Crystal & Case & Theory & a$_{iso}$(¹¹B) [MHz] & Dipolar hyperfine coupling T of ¹¹B (A∥ = a$_{iso}$ + 2T) [MHz] & ¹¹B quadrupolar coupling constant C$_Q$ [MHz] & net unpaired spin inside the atomic Voronoi polyhedron [electrons] \\
\hline
hexagonal boron nitride & antisite B on the N sublattice next to H at an interstitial site, at the measured lattice, charge 0, spin 1/2, about Cs symmetry, nucleus: B with 1 H at 1.24 Å and 3 B at 1.59 to 1.69 Å, part of the defect and with the most spin & PBEsol on HSE06 geometries & 40.2 & 29.6 & -3.47 & 0.382 \\